Computed values

Calculations on the gas-phase reaction W(OMe)6 → WH(OMe)5 + HCHO with CCSD(T)//PBE0-D3(BJ) (remark: not checked against measurements) yield a reaction enthalpy at 298 K of 187.3 kJ/mol.
With DD-PBE0 on r²SCAN+rVV10 geometries, we obtain for TiO2:Ge (rutile, 1 Ge_Ti in 8 f.u.) ((110) layer lattice-matched to SnO2 by in-plane strain, P1 symmetry) (remark: not checked against measurements; for one orientation of the dopants) a calculated band gap of 3.26 eV.
Calculations on *AlCl2 → *AlCl + *Cl over Rh(111) with rev-vdW-DF2 yield a Al-Cl distance in the transition state (breaking bond) of 2.38 Å, a magnitude of the transition state's imaginary frequency (rigid slab) of 50 cm-1, a net Bader charge on the adsorbate in the transition state of 0.66 e and a zero-point correction to the forward barrier of -0.01 eV.
With transition-state theory on r²SCAN+rVV10, we obtain for bis(ethylcyclopentadienyl)ruthenium adsorbed on a full inhibitor layer of 3-hexyne (bound by hexyne → C6H9* + ½ H2; 2.7 per nm²) on clean (111) surface of copper (1.48 nm² surface unit cell, gas-phase pressure of 10 Pa) (remark: not checked against measurements; with estimated vibrations) a log10 of the equilibrium fractional coverage by the intact molecule, ignoring reactions (250 °C) of -8.7.
Calculations on an O atom (neighbours Zn at 1.91 Å (which has 3 O), In at 2.24 Å (6 O), In at 2.26 Å (5 O), In at 2.43 Å (4 O); 2.39 Å from the defect) at an O vacancy (charge +1; the missing O was bonded to 1 In and 2 Zn; nearest metals Zn at 1.8 Å, In at 2.0 Å, Zn at 2.3 Å, Zn at 3.4 Å and Zn at 3.5 Å) in non-crystalline In-Zn oxide of metal composition In:Zn = 1:1 with HSE06 on r²SCAN geometries (remark: not checked against measurements; a learned potential made the glass; this form is never the stable one in HSE06) yield an isotropic ¹⁷O hyperfine coupling of -51.2 MHz, a principal ¹⁷O hyperfine value (smallest in size) of -39.7 MHz, a principal ¹⁷O hyperfine value (middle in size) of -39.8 MHz and a principal ¹⁷O hyperfine value (largest in size) of -74.0 MHz.
With PBEsol ΔSCF on r²SCAN+rVV10 geometries, we obtain for an Al atom (bonded to O and 2 C, and to 2 Ir of the surface) of intact adsorbed AlMe2(OiPr) on pristine iridium (111) substrate (at a coverage of 0.98/nm²) (remark: its lab check passed, but had no case like this; partly dissociated, with a bond stretched by over 18%; its calibration, in a metal, may not carry over) a core-level Al 2p3/2 binding energy (from the Fermi level, calibrated to one measured line) of 72.83 eV.
With DD-PBE0 on HSE06 geometries, we obtain for an aluminum dopant on a silicon site in hafnium(IV) silicate [I4_1/amd] (charge +1, spin 1, about C2 symmetry, nucleus: Al with 4 O at 1.68 to 1.79 Å, part of the defect, 1.79 Å from the atom with the most spin) (remark: a lower, rearranged state exists; the isotropic part lacks core polarization) an isotropic ²⁷Al hyperfine coupling a of -22.5 MHz and an axial ²⁷Al hyperfine coupling b (A∥ = a + 2b) of 0.85 MHz.
Calculations on the reaction MoO(PhEt)* → MoO* + PhEt* on Mo(110) (PhEt: ethylbenzene) with harmonic transition-state theory on RPBE//rev-vdW-DF2 (remark: the saddle has no imaginary mode on a rigid slab) yield a log10 of the forward rate constant in s⁻¹ (200 °C) of 5.4, a log10 of the forward rate constant in s⁻¹ (300 °C) of 6.7, a log10 of the forward rate constant in s⁻¹ (400 °C) of 7.6 and a log10 of the backward rate constant in s⁻¹ (300 °C, per site at unit coverages) of 7.6.
Calculations on AlMe3 adsorbed on bare tetragonal SrTiO3(001), TiO2-ended (intact molecule, surface coverage 0.83 nm^-2) with ωB97M-V//r²SCAN+rVV10 (remark: not checked against measurements; the real surface's reconstruction is left out; counts from the monomer, though the vapour can be largely dimers; at best metastable, as a reacted form is lower in r2SCAN+rVV10) yield an adsorption energy (negative if bound) of -2.53 eV.
Calculations on aqueous-phase Zr–O bond scission by HF + H3O⁺ in the ZrO2 model cluster ZrF3-OZr(OH)3 (reactants plus 3 explicit H2O, preformed etchant complex conc. 1 M, incoming group attaches to the metal first) with ωB97M-V/SMD//B3LYP-D4 (remark: this method missed its lab check; the change with temperature is unreliable; the metal has fewer neighbors than in many solids, so may react far more easily than its film; the metal may hold too few waters; ωB97M-V's barriers on metals are below measured ones; forms with a further bridge, which can be much lower, were left out) yield a Gibbs energy barrier at 80 °C (largest rise from the reactants or any minimum reached first) of 60.1 kJ/mol and a log10 of the Eyring rate per bond in s⁻¹ (80 °C, 1 mol/L of preassociated etchant) of 4.0.
With HSE06 on r²SCAN geometries, we obtain for an O atom (bonded to 2 In and 1 Ga; 3.16 Å from the defect) at an O vacancy holding one H (charge +1; as H on metal; the missing O was bonded to 3 In; nearest metals In at 2.0 Å, In at 2.2 Å, In at 2.5 Å, Ga at 3.4 Å and In at 3.4 Å) in amorphous In-Ga oxide (In:Ga = 1:1) (remark: such values missed their lab check; a learned potential made the glass; the sign means little, as η is near 1) a quadrupole coupling C_Q of ¹⁷O of 5.24 MHz.
Calculations on an N atom (in CH5GaN; bonded to 2 H and Ga; accepting 2 H bonds from N, donating an H bond to N) of the adsorbed product of the step N-GaMe2* + NH3 → N-GaMe(NH2)* + CH4 (earlier: GaMe3 binds at N-H and loses Me as CH4) on NH2- and NH-covered beta-phase Si3N4(0001) (6.0 and 6.0 per nm², respectively) (at a coverage of 0.67/nm²) with r²SCAN ΔSCF on r²SCAN+rVV10 geometries (remark: not checked against measurements; the product may have lower forms) yield a core-level N 1s binding-energy shift (relative to N bonded to 3 H in gaseous NH3) of -4.29 eV, an initial-state part of the N 1s shift (relative to N bonded to 3 H in gaseous NH3) of -1.51 eV and a final-state (screening) part of the N 1s shift (relative to N bonded to 3 H in gaseous NH3) of -2.78 eV.
With ωB97M-V//ωB97X-D3(BJ), we obtain for the gas-phase ion-pair formation e⁻ + GaH(NMe2) → GaH⁺ + NMe2⁻ + e⁻ (remark: not checked against measurements) a thermochemical threshold energy at 0 K of 9.52 eV.
Calculations on Al(CH3)3* on Al–Ni-terminated NiAl(110) with 3.7 preadsorbed Cp groups per nm² (supercell area of 1.64 nm²) with r²SCAN+rVV10//rev-vdW-DF2 (remark: a rough estimate, and no saddle) yield an energy to press the molecule through the layer, relative to the gas of 0.11 eV.
With ωB97M-V//PBE0-D3(BJ), we obtain for the gas-phase reaction Al(dmap)(CH3)2 → Al(CH3N(CH3)CHCH(CH3)O)(CH3) + CH4 (dmap: 1-dimethylamino-2-propoxide) (remark: this method missed its lab check on main-group barriers) an activation enthalpy at 298 K (one step) of 262.3 kJ/mol.
With harmonic transition-state theory on r²SCAN+rVV10//rev-vdW-DF2, we obtain for the reaction Ru(cymene)* → Ru* + cymene* on Ru(10-15) (cymene: p-cymene) (remark: the same calculation in rev-vdW-DF2 missed its lab check on barriers; DFT didn't follow the whole path; an earlier saddle may be higher) a log10 of the forward rate constant in s⁻¹ (200 °C) of -0.9, a log10 of the forward rate constant in s⁻¹ (300 °C) of 1.6, a log10 of the forward rate constant in s⁻¹ (400 °C) of 3.5 and a log10 of the backward rate constant in s⁻¹ (300 °C, per site at unit coverages) of 3.5.
Calculations on aqueous Si-N bond scission in Si(NH2)3-N(SiH3)2 (a cluster representing silicon nitride) by H3PO4 in the presence of H3O⁺ (explicit solvation by 3 extra waters, 1 molar etchant in preassociated form, associative channel) with ωB97M-V/SMD//B3LYP-D4 (remark: this method missed its lab check; the change with temperature is unreliable; probably overstates the barrier, as another protonated group would leave first; ωB97M-V's Si-N barriers are far below those from measured etch rates) yield a Gibbs energy barrier at 80 °C (largest rise from the reactants or any minimum reached first) of 59.9 kJ/mol, a log10 of the Eyring rate per bond in s⁻¹ (80 °C, 1 mol/L of preassociated etchant) of 4.0, a Gibbs energy barrier at 160 °C (largest rise from the reactants or any minimum reached first) of 62.4 kJ/mol and a log10 of the Eyring rate per bond in s⁻¹ (160 °C, 1 mol/L of preassociated etchant) of 5.4.
With PBE0-D3(BJ)//ωB97X-D3(BJ), we obtain for the splitting of a free ZrOF molecule into neutral ZrO and F fragments (remark: not checked against measurements; a ground state's spin is unsure) a bond dissociation energy at 0 K of 6.27 eV.
With ωB97X-D3(BJ), we obtain for gaseous SiH(OEt)2 (name: diethoxohydridosilicon) a Si-H distance (center to ligand) of 1.501 Å, a shortest Si-O distance (center to ligand) of 1.638 Å, a longest Si-O distance (center to ligand) of 1.650 Å, a smallest H-Si-O angle of 106 degrees, a largest H-Si-O angle of 110 degrees and a O-Si-O angle of 108 degrees.
Calculations on a free-standing 0.49 nm diameter [110] nanowire of RhAl [Pm-3m] (6 atoms per repeat, as Al3Rh3, 300 K, current along the wire) with r²SCAN (remark: not checked against measurements; gapped, so only thermal carriers conduct and the value is very unsure) yield a ballistic conductance of 0.119 G₀, a ballistic conductance per cross-sectional area of 0.0491 ×10¹⁵ S/m², a ratio to the bulk's ballistic conductance per area of 0.119 and a ratio to the bulk's conductivity (at the same constant relaxation time) of 0.0532.
With TASK, we obtain for N on O's site near the interface of amorphous Al2O3 on amorphous InGaZnO4 (0.2 Å into the amorphous InGaZnO4 from interface 1) (remark: one site in one model; a metastable level in HSE06; the glass itself may hold the carrier; the same calculation in HSE06 missed its lab check) a transition level above valence band of amorphous InGaZnO4 (+1/0) of 0.92 eV.
With ωB97M-V//ωB97X-D3(BJ), we obtain for the gas-phase reaction WF6 + Si(CH3)(OSiH3)3 → W(CH3)F5 + SiF(OSiH3)3 (second reactant: a molecular model of a methyl; surface modeled: a low-k organosilicate) a Eckart tunneling factor at the highest transition state (100 °C) of 1, a Eckart tunneling factor at the highest transition state (200 °C) of 1, a Eckart tunneling factor at the highest transition state (300 °C) of 1 and a Eckart tunneling factor at the highest transition state (400 °C) of 1.
With HISS, we obtain for substitutional N at the O site in amorphous InGaZnO4 quenched at 3 K/ps (site-averaged value) (remark: a learned potential made the glass; not checked against measurements, and a related check on crystals missed; a single hole may be bound too weakly) an effective correlation energy U of 0.24 eV.
Calculations on Bi-doped 4H-SiC (P6₃mc, 1.3×10²¹ cm⁻³, 2.78% of Si sites substituted) (periodic array of neutral dopants, site beside 4 C (quasi-cubic), at the undoped r2SCAN lattice, a competing form, moved to the site beside 4 C (hexagonal), site symmetry 3m) with r²SCAN (remark: not checked against measurements) yield an energy relative to the preferred form with site symmetry 3m of 0.09 eV, a mean nearest-neighbor distance of Bi of 2.145 Å, a shortest nearest-neighbor distance of Bi of 2.142 Å, a longest nearest-neighbor distance of Bi of 2.154 Å and a displacement of Bi from the lattice site of 0.00 Å.